DFT results

r2SCAN+rVV10 predicts that ZrN (100) deposited on LaSn$_3$ (100) has a work per unit area to separate the interface into two free surfaces of 2.07 J/m², a minimum distance across the interface d$_{min}$ of 2.37 Å and a Φ(ZrN) − Φ(LaSn$_3$) of -1.11 eV.